Computed values

HSE06+rVV10 on r2SCAN+rVV10 geometries run on Cr (single atom) / free-standing pristine hexagonal SiO₂ bilayer (remark: not checked against measurements) finished: through-sheet diffusion barrier from where the atom lands = 0.65 eV
PBEsol on r2SCAN+rVV10 geometries run on (111)-oriented polar orthorhombic Hf₀.₅Zr₀.₅O₂ (space group Pca2_1) between short-circuited (0001)-oriented ruthenium electrodes, 6 cation planes thick, ordered alloy, hcp Ru strained to fit the film, abrupt single-domain model, polarization counted from cubic fluorite, with 1/2 O removed and 1/2 N added for each outermost cation at its top interface, polarized toward the top interface (remark: the same calculation in HSE06 missed its lab check) finished: electron barrier Φe at the interface with negative bound polarization charge = 1.51 eV, Φn (P pointing toward the interface) = 1.40 eV, depth of the valence-band maximum below the electrode Fermi level (P away from the interface) = 2.51 eV, hole Schottky barrier height with polarization pointing toward the interface = 2.62 eV
PBEsol run on β-Si₃N₄(0001) surface terminated with 6.0 NH₂ and 6.0 NH per nm², band of the N-H stretch of weakly hydrogen-bonded NH bonded to two Si (9 modes per cell), 1.5 nm² supercell finished: average length of the bonds undergoing the stretching vibration = 1.040 angstrom
r2SCAN+rVV10 run on amorphous SiO2 with 1.4 free OH per nm², etch step (*O)3Si(OH) + HF(g) → (*O)3SiF + H2O(g) (HF replacing OH), at the Si that starts bonded to O at 1.62, O at 1.64, O at 1.64 and O at 1.66 Å, whose 1.62 Å bond breaks, 1.45 nm² cell (remark: not checked against measurements; one patch of a glass that a learned potential made; one site of one small amorphous model; other bonds change too; the surface is metastable, as it has a lower form) finished: overall reaction energy (isolated reactants to isolated products) = -0.42 eV, ΔE_rxn from isolated reactants to adsorbed products (before desorption) = -0.78 eV, desorption energy E_des of the volatile product = 0.36 eV
optB88-vdW//r2SCAN+rVV10 run on bare C54 TiSi₂(001) surface, reaction [C4H7O]* + Ru(tmm)(CO)3 → [C4H7O]Ru(tmm)(CO)2* + CO (Ru(tmm)(CO)3 = tricarbonyl(trimethylenemethane)ruthenium) at a full inhibitor layer of butanal (bound by butanal → C4H7O* + H*; 3.8 per nm²), less one molecule per cell,, 1.57 nm² surface unit cell (remark: not checked against measurements; a spectator ligand has slipped on or left its metal; the slab has a lower form) finished: transition-state energy relative to the separated reactants = 0.73 eV, energy barrier with respect to the adsorbed state = 1.61 eV, reaction energy to the adsorbed products, relative to the separated reactants = 0.70 eV
r2SCAN run on tungsten disilicide (space group No. 139), Pt(W) (remark: not checked against measurements; may not be converged with the cell's size) finished: dissolution energy of Pt with elemental bulk Pt and W as reference states = 2.08 eV
r2SCAN with semicore states run on non-crystalline In–Ga–Zn oxide with [In]:[Ga]:[Zn] = 1:2:1, Ga atom (bonded to 4 O at 1.83 to 1.88 Å) (the lower in coupling of 2 such), pristine, quenched model 2 (remark: such values missed their lab check; a learned potential made the glass) finished: NQCC C_Q for Ga-71 = 7.9 MHz
ωB97X-D3(BJ) run on gaseous GaHCl2, name: dichlorohydridogallium finished: d(Ga–H) = 1.540 angstrom, r(Ga-Cl) (center to ligand) = 2.124 angstrom, chlorine–gallium–chlorine angle = 115 deg, Cl-Ga-H bond angle = 123 deg
r2SCAN ΔSCF on r2SCAN+rVV10 geometries run on hydroxylated m-HfO₂(001) at a bridging OH coverage of 7.6 nm⁻², C atom (in C2H3O2; bonded to 2 O and C) of reacted acetic acid (split into C2H3O2 (on Hf) and H (on O)), coverage 0.95 × 10¹⁴ cm⁻² (remark: not checked against measurements; other products may be lower; less sure, as electrons probably drifted into a level that the hole pulls down) finished: C 1s binding energy minus that of C bonded to 2 O and C in gaseous AcOH = -1.65 eV, core-hole screening contribution to the C 1s binding energy shift with respect to C bound to 2 O and another C in gaseous AcOH = -1.73 eV
LDA run on germanium-doped tetragonal Hf₀.₅Zr₀.₅O₂ (P42/nmc) with 6.25% of cation sites taken by Ge and 1.56% of O sites empty without charge compensation, σ = 0, single SQS configuration, Hf₁₅Zr₁₅Ge₂O₆₃ (remark: not checked against measurements) finished: mean high-frequency relative permittivity = 5.42
DD-PBE0 on HSE06 geometries run on zinc-blende Si₀.₅Ge₀.₅, V(Si), an ordered alloy, charge -1, spin 3/2, about Td symmetry, nucleus: Ge with 4 Si at 2.40 to 2.41 Å, 4.07 Å from the atom with the most spin, mean of 12 alike (remark: the isotropic part lacks core polarization) finished: ⁷³Ge isotropic HF parameter a = -2.95 MHz, b(⁷³Ge) (hyperfine tensor with A∥ = a + 2b) = -0.64 MHz
r2SCAN+rVV10 run on a free-standing (100) film of 6 cation layers cut from antipolar orthorhombic (Pbca) ZrO2, indexed on a 10.1 × 5.3 × 5.1 Å cell, with 2 HF taken up on each face per 27 Å² cell (remark: not checked against measurements) finished: avg. bond length of surface F (bound to 1 cation) = 1.94 angstrom, mean Bader charge on surface fluorine atoms coordinated to 1 cation = -0.71 e, mean d(M–O_4c) at the surface = 2.18 angstrom, average net atomic charge (Bader) of surface oxygen with 4 cation neighbors = -1.34 e, mean surface M–(μ_2-OH) distance = 2.16 angstrom, average Bader charge of surface OH bonded to 2 cations = -0.67 e
r2SCAN-D4//ωB97X-D3(BJ) run on encounter complex of MoF₅ and SiCl₂ preceding the gas-phase insertion that yields Mo(SiCl₂F)F₄, multiplicity: doublet (remark: not checked against measurements) finished: enthalpy at 298 K with respect to the infinitely separated reactants = -96.4 kJ mol⁻¹
r2SCAN+rVV10//rev-vdW-DF2 run on splitting of SiH₂(CH₃)₂* into co-products SiH₂CH₃* and CH₃* on the (110) face of molybdenum (remark: not checked against measurements) finished: ΔE_rxn (species adsorbed separately) = -0.61 eV
rev-vdW-DF2 run on HCl* dissociation into Cl* and H* on F-precovered, Si-terminated tetragonal MoSi₂(112) (9.7 F/nm²), 1.24 nm² surface supercell (remark: this method missed its lab check on clean surfaces' barriers; the surface itself rearranges; may include a further rebuilding of the surface) finished: ETS − EIS, with the adsorbed reactant as initial state = 0.57 eV, change in transition-state energy from the clean surface, with both energies relative to the gas = 0.33 eV
r2SCAN with semicore states run on amorphous InGaZnO4 of low density (4.75 g/cm³), O atom (bonded to 2 Ga and 1 Zn at 1.82 to 2.00 Å), defect-free, quenched sample 7 (remark: such values missed their lab check; a learned potential made the glass; the sign means little, as η is near 1) finished: ¹⁷O quadrupolar coupling constant C_Q = -4.42 MHz
RPBE on rescaled r2SCAN geometries run on nickel disilicide (space group No. 225), freestanding 1.24-nm-thick (111)-oriented thin film, 12 atomic planes, both sides ending in Si 0.78 Å above the adjacent Ni plane as cut, ordered O overlayer adsorbed on the upper side at 8 atoms nm⁻², current in the [1-21] direction at 300 K (remark: not checked against measurements) finished: G_ball/W (ΔEF = -0.2 eV) = 5.49 G₀/nm, G_ball/W (ΔEF = -0.1 eV) = 6.79 G₀/nm, G_ball/W (ΔEF = +0.1 eV) = 7.92 G₀/nm, G_ball/W (ΔEF = +0.2 eV) = 7.79 G₀/nm
ωB97M-V//ωB97X-D3(BJ) run on gaseous SiHFBr, name: bromofluorosilyl radical finished: Si 3p character of the orbital vacated on vertical ionization = 44 %, Si 3s character of the orbital vacated on vertical ionization = 19 %, Br 4p character of the orbital vacated on vertical ionization = 18 %, H 1s character of the orbital vacated on vertical ionization = 8 %, F 2p character of the orbital vacated on vertical ionization = 6 %, residual weight of the vertically ionized orbital after projecting out the occupied free-atom shells = 5 %
r2SCAN-D4/SMD//B3LYP-D4 with 12 explicit outer waters run on the aqueous equilibrium [Zr(OH)2(H2O)6]²⁺ + H3PO4 ⇌ [Zr(H2PO4)(OH)(H2O)6]²⁺ + H2O, ligand, in any protonation state: phosphate (remark: not checked against measurements, and ωB97M-V/SMD's mean absolute error on binding constants is 1.8 log units) finished: log10(Keq) at T = 25 °C = 1.4
ωB97M-V//r2SCAN+rVV10 run on fluorinated wurtzite ZnO(10-10), with 11.9 F per nm², reaction Zn(CH3)* + F* + CH4(g) → Zn(CH3)2* + HF(g) at a top Zn atom (originally bonded to 4 F and 1 O), 1.34 nm² cell (remark: not checked against measurements; a state may be metastable; the surface is metastable, as it has a lower form) finished: ΔE_rxn for the ligand-uptake step = 1.88 eV
PBEsol ΔSCF on r2SCAN+rVV10 geometries run on clean NiSi(010) (Pnma setting, b the shortest axis), Si atom (bonded to 2 H and 2 Cl, and to Si of the surface) of intact adsorbed SiH2Cl2, coverage 0.89 × 10¹⁴ cm⁻² (remark: not checked against measurements; the thin slab distorts; the surface is metastable, as it has a lower form; at best metastable, as a reacted form is lower) finished: ΔBE(Si 2p3/2) vs. Si bonded to 2 H and 2 Cl in SiH₂Cl₂(g) after adding Φ of the adsorbate-free surface = -3.40 eV
rev-vdW-DF2//r2SCAN+rVV10 run on Si(111) with one H bonded to every outermost Si atom, etch step (*Si)3SiH + HF(g) → (*Si)3SiF + H2(g) (HF replacing H), surface unit cell of 1.15 nm² (remark: r2SCAN+rVV10 missed its lab check on barriers) finished: reaction barrier with respect to the adsorbed reactant = 1.26 eV, transition-state energy relative to the separated reactants = 1.13 eV, reverse barrier height referenced to the adsorbed products = 2.17 eV
PBEsol run on polar orthorhombic (Pca21) HfO₂ with In on 6.25% of the cation sites and compensating vacancies on 1.56% of the O sites, (001) film, +2% biaxial strain, Hf₃₀In₂O₆₃ SQS cell, single domain, axis 1 = long axis, axis 3 ∥ P (fluorite reference) (remark: not checked against measurements) finished: elastic stiffness C44 = 80 GPa, elastic stiffness C55 = 66 GPa, elastic stiffness C66 = 97 GPa
transition-state theory on optB88-vdW//r2SCAN+rVV10 run on bare W(110), reaction HfCl4 → HfCl3* + Cl* at a full inhibitor layer of 3-hexyne (bound by hexyne → C6H9* + ½ H2; 3.4 per nm²), less one molecule per cell,, 1.48 nm² cell, gas at 10 Pa (remark: not checked against measurements; from a constrained structure, not a true saddle; the top may be a constrained point on the way into the layer; with estimated vibrations) finished: log10 of the site-normalized net reaction rate in s⁻¹ at 150 °C, with competing channels neglected = 3.5, log10 of the site-normalized net reaction rate in s⁻¹ at 250 °C, with competing channels neglected = 1.7, log10 of the site-normalized net reaction rate in s⁻¹ at 350 °C, with competing channels neglected = -0.8
r2SCAN ΔSCF on r2SCAN+rVV10 geometries run on clean Cu(111), C atom (in C6H16NSi; bonded to H, N and 2 C; one of 2 alike) of reacted SiH3(NiPr2) (split into C6H16NSi (on Cu) and H (on Cu)), coverage 1.14 × 10¹⁴ cm⁻² (remark: its lab check passed, but had no case like this; other products may be lower; the hole is probably overscreened in this small cell; a charge-transfer final state, so the main line may lie higher) finished: C 1s XPS peak position on a Fermi-referenced binding-energy scale calibrated with one measured line = 286.05 eV
harmonic transition-state theory on RPBE//rev-vdW-DF2 run on splitting of chemisorbed CH₃CCH into adsorbed CH₂CCH and a hydrogen adatom on Al-terminated RuAl(100) finished: log10 of the reverse rate coefficient in s⁻¹ per surface site at 300 °C, for unit coverages of the reacting species = 1.7, log10 of the reaction probability per incident gas molecule at 300 °C = -8.8
scalar-relativistic CCSD(T) run on isolated system of one neutral chlorine atom and one neutral argon atom, lowest-lying state found, central collision (b = 0), energy in the centre-of-mass frame (remark: not checked against measurements) finished: distance of closest approach r0 at E = 1000 eV = 0.4474 angstrom
ωB97M-V//ωB97X-D3(BJ) run on gaseous CH2I2, name: diiodomethane finished: I 5p character of the orbital vacated on vertical ionization = 99 %, RMS radius of the orbital vacated by vertical ionization = 2.3 angstrom
HSE06-D3(BJ)//r2SCAN+rVV10 run on clean p(2×2)-reconstructed Ge(100) surface with buckled dimers, etch step NF3(g) → F (on 1 Ge) + NF2 (on 1 Ge) (NF3 breaking its N-F bond), surface unit cell of 1.28 nm² (remark: not checked against measurements) finished: reaction barrier with respect to the adsorbed reactant = 0.38 eV, transition-state energy relative to the separated reactants = 0.18 eV, reverse barrier = 3.22 eV, largest cumulative energy rise between any state and a later one on the reaction pathway = 0.38 eV
LAK on r2SCAN geometries run on non-crystalline In–Ga–Zn oxide with [In]:[Ga]:[Zn] = 4:2:3, Zn atom (bonded to 4 O at 1.86 to 2.13 Å), pristine, quenched model 6 (remark: such values missed their lab check; a learned potential made the glass) finished: ⁶⁷Zn NMR quadrupolar coupling parameter C_Q = 30.9 MHz
B3LYP-D4/C-PCM run on the third transition state in the aqueous cleavage of the Si-O bond of Si(OSiH3)2(OH)-OSiH3 (a cluster model of SiO2) by water (helped by NH4⁺), 3 further explicit waters, etchant at 1 mol/L, associative path; at this point: Si-O breaks finished: silicon–oxygen separation along the bond to the leaving group = 2.195 angstrom, magnitude of the imaginary vibrational frequency = 87 1/cm
HSE06 ΔSCF on r2SCAN+rVV10 geometries run on clean α-Al₂O₃(0001), surface O atom (bonded to 5 Al; 4.4 Å below the adsorbate-free surface's top heavy atom; one of 3 alike) beside reacted SiH2I2 (split into SiH (on O), H (on Al) and 2 × I (on Al)), coverage 0.73 × 10¹⁴ cm⁻² (remark: its lab check passed, but had no case like this; other products may be lower) finished: O 1s core-level binding energy (CLBE, from the surface's pre-adsorption vacuum level, aligned to one measured peak) = 535.99 eV, O 1s CLS relative to the substrate component = 0.76 eV